{"compound": "*RuCl2(CO)3 → *RuCl2(CO)2 + *CO on Ru(0001) (CO precoverage 7.9 nm⁻²)", "system": "1.02 nm² cell", "method": "harmonic transition-state theory on r²SCAN+rVV10//rev-vdW-DF2", "remark": "the same calculation in rev-vdW-DF2 missed its lab check on clean surfaces' barriers; may be too fast, as any rise to the separated fragments isn't counted", "log10 of the forward rate coefficient in s⁻¹ at 200 °C": 8.9, "log10 of the forward rate coefficient in s⁻¹ at 300 °C": 9.6, "log10 of the forward rate coefficient in s⁻¹ at 400 °C": 10.0, "log10(reaction probability per collision from the gas) at 300 °C, site blocking by the layer ignored": 0.0}
{"compound": "an O vacancy with added H near the interface of amorphous HfO2 on amorphous InGaZnO4", "system": "1.1 Å into the amorphous HfO2 from interface 1", "method": "DFT (r2SCAN)", "remark": "one site in one model; one charge is only metastable; the passivant doesn't stay bonded at the defect; includes a wider rearrangement of the stack; its depth differs with its charge; the same calculation in HSE06 missed its lab check", "Fermi level above the amorphous InGaZnO4 VBM at which charge states +3 and +2 have equal formation energy [eV]": 4.81}
{"compound": "t-HfO2:Y (P42/nmc) with 12.5% Y on the cation sublattice and 3.12% charge-compensating V_O on the O sublattice", "system": "clamped to the polar phase's (001) plane at +2% biaxial strain, in its own lowest orientation, one quasi-random Hf28Y4O62 cell", "method": "r²SCAN+rVV10", "remark": "the tetragonal cell is distorted, and is tetragonal only on average", "effective coordination number of Y": 6.7, "average bond length of Y [Å]": 2.307, "effective coordination number of Hf": 6.4, "average bond length of Hf [Å]": 2.132, "effective coordination number of O": 3.3, "average bond length of O [Å]": 2.149}
{"compound": "amorphous Ga-Zn oxide (Ga:Zn = 2:1)", "system": "O atom (bonded to 2 Ga and 2 Zn; 2.74 Å from the defect) at interstitial H (charge +1; as a hydroxyl; nearest metals Ga at 2.5 Å, Ga at 2.6 Å, Ga at 2.7 Å, Zn at 2.9 Å and Ga at 2.9 Å)", "method": "HSE06 on r²SCAN geometries", "remark": "such values missed their lab check; a learned potential made the glass; includes a lasting rearrangement of the glass", "electric quadrupole coupling constant C_Q of the O-17 nucleus [MHz]": -4.68}